DFT results

Compound, System, Functional, Remark, Result
"amorphous mixed oxide of indium, gallium and zinc in the atomic proportions 3:2:1", "In atom (with a share of the trapped electrons; neighbours O at 2.17, 2.18, 2.23, 2.25 and 2.27 Å; nearest metal Ga at 2.70 Å; 4.92 Å from the defect) at an O vacancy holding one H (charge -1; as H on metal; the missing O was bonded to 1 In and 2 Ga; nearest metals Ga at 1.8 Å, In at 2.4 Å, Ga at 2.8 Å, In at 3.4 Å and Ga at 3.5 Å)", HSE06 on r2SCAN geometries, "such values missed their lab check, which had only other elements; a learned potential made the glass; it may ionize in a larger cell; metals trap two of the electrons, and in HSE06 such forms are almost never as stable as charge +1", ¹¹⁵In C_Q 145 MHz; electric field gradient asymmetry parameter 0.85
"amorphous mixed oxide of indium, gallium and zinc in the atomic proportions 2:1:2", "In atom (bonded to 6 O; 3.27 Å from the defect) at interstitial H (charge -1; as H on metal; nearest metals Zn at 1.6 Å, Ga at 1.8 Å, In at 2.8 Å, In at 3.1 Å and In at 3.3 Å)", HSE06 on r2SCAN geometries, "such values missed their lab check, which had only other elements; a learned potential made the glass; usually not the lowest form at this charge; the sign means little, as η is near 1", ¹¹⁵In C_Q -154 MHz
non-crystalline In-Zn oxide of metal composition In:Zn = 1:1, "In atom (with a share of the trapped electrons; neighbours O at 2.11, 2.22, 2.27 and 2.34 Å; nearest metal Zn at 2.57 Å; 1.97 Å from the defect) at an O vacancy with one H 2.0 Å away (charge -1; as H on metal; the missing O was bonded to 3 In and 1 Zn; the metals nearest to the vacant site are Zn at 1.5 Å, In at 2.0 Å, In at 2.3 Å, In at 2.8 Å and In at 3.0 Å)", DFT (r2SCAN), "such values missed their lab check, which had only other elements; a learned potential made the glass; it may ionize in a larger cell; metals trap two of the electrons, and in HSE06 such forms are almost never as stable as charge +1", ¹¹⁵In C_Q -403 MHz; electric field gradient asymmetry parameter 0.63
amorphous In2O3, "In atom (with a share of the trapped electrons; neighbours O at 2.13, 2.23, 2.27 and 2.31 Å; nearest metal In at 2.85 Å; 1.89 Å from the defect) at an O vacancy holding one H (charge -1; as H on metal; the missing O was bonded to 3 In; nearest metals In at 1.7 Å, In at 1.9 Å, In at 2.2 Å, In at 3.3 Å and In at 3.7 Å)", LAK on r2SCAN geometries, "such values missed their lab check, which had only other elements; a learned potential made the glass; the structure isn't a minimum in HSE06; it may ionize in a larger cell; metals trap two of the electrons, and in HSE06 such forms are almost never as stable as charge +1", ¹¹⁵In C_Q 215 MHz; electric field gradient asymmetry parameter 0.71
amorphous In-Zn oxide (In:Zn = 5:1), "In atom (neighbours O at 2.07, 2.09, 2.09 and 2.12 Å; nearest metal In at 3.21 Å; 2.21 Å from the defect) at an O vacancy (charge +2; the missing O was bonded to 3 In; nearest metals In at 2.2 Å, In at 2.4 Å, In at 2.7 Å, Zn at 2.9 Å and In at 3.4 Å)", DFT (r2SCAN), "such values missed their lab check, which had only other elements; a learned potential made the glass", ¹¹⁵In C_Q 367 MHz; electric field gradient asymmetry parameter 0.40
non-crystalline In-Zn oxide of metal composition In:Zn = 2:1, "In atom (bonded to 6 O at 2.07 to 2.46 Å), non-defective cell, melt-quench realization 7", r2SCAN with semicore states, "such values missed their lab check, which had only other elements; a learned potential made the glass; the sign means little, as η is near 1", ¹¹⁵In C_Q 325 MHz
non-crystalline In-Ga oxide of metal composition In:Ga = 3:1, "In atom (bonded to 5 O; to 4 O without the defect; 3.90 Å from the defect) at an O vacancy holding one H (charge -1; as H on metal; the missing O was bonded to 2 In and 2 Ga; nearest metals Ga at 1.8 Å, In at 2.3 Å, In at 2.6 Å, Ga at 3.4 Å and Ga at 3.5 Å)", HSE06 on r2SCAN geometries, "such values missed their lab check, which had only other elements; a learned potential made the glass; the structure isn't a minimum in HSE06; it may ionize in a larger cell; metals trap two of the electrons, and in HSE06 such forms are almost never as stable as charge +1; includes a lasting rearrangement of the glass", ¹¹⁵In C_Q -159 MHz
"amorphous mixed oxide of indium, gallium and zinc in the atomic proportions 5:1:3", "In atom (bonded to 6 O; 3.95 Å from the defect) at an O vacancy holding one H (charge +1; as H on metal; the missing O was bonded to 2 In and 2 Zn; nearest metals In at 1.9 Å, Zn at 2.0 Å, Zn at 2.4 Å, In at 2.6 Å and Ga at 3.5 Å)", HSE06 on r2SCAN geometries, "such values missed their lab check, which had only other elements; a learned potential made the glass", ¹¹⁵In C_Q 202 MHz
non-crystalline In-Ga oxide of metal composition In:Ga = 1:2, "In atom (bonded to 6 O; 3.79 Å from the defect) at interstitial H (charge -1; as H on metal; nearest metals In at 1.9 Å, In at 2.0 Å, Ga at 3.2 Å, Ga at 3.2 Å and In at 3.5 Å)", LAK on r2SCAN geometries, "such values missed their lab check, which had only other elements; a learned potential made the glass; usually not the lowest form at this charge; includes a lasting rearrangement of the glass", ¹¹⁵In C_Q -243 MHz
amorphous In-Zn oxide (In:Zn = 1:2), "In atom (with a share of the trapped electrons; neighbours O at 2.06, 2.09 and 2.31 Å; nearest metal Zn at 2.56 Å; 3.11 Å from the defect) at interstitial H (charge -1; as a hydroxyl; nearest metals Zn at 2.5 Å, Zn at 2.7 Å, In at 2.8 Å, Zn at 2.8 Å and In at 3.1 Å)", DFT (r2SCAN), "such values missed their lab check, which had only other elements; a learned potential made the glass; it may ionize in a larger cell; metals trap two of the electrons, and in HSE06 such forms are almost never as stable as charge +1; includes a lasting rearrangement of the glass", ¹¹⁵In C_Q -408 MHz; electric field gradient asymmetry parameter 0.70
non-crystalline In-Ga oxide of metal composition In:Ga = 2:1, "In atom (bonded to 5 O; to 6 O without the defect; 2.60 Å from the defect) at an O vacancy (charge 0; the missing O was bonded to 4 In; nearest metals In at 1.6 Å, In at 2.2 Å, In at 2.2 Å, In at 2.6 Å and In at 3.6 Å)", LAK on r2SCAN geometries, "such values missed their lab check, which had only other elements; a learned potential made the glass", ¹¹⁵In C_Q -251 MHz
amorphous In-Ga-Zn oxide (In:Ga:Zn = 3:1:1), "In atom (bonded to 5 O at 2.07 to 2.32 Å), defect-free, quenched sample 8", r2SCAN with semicore states, "such values missed their lab check, which had only other elements; a learned potential made the glass", ¹¹⁵In C_Q 236 MHz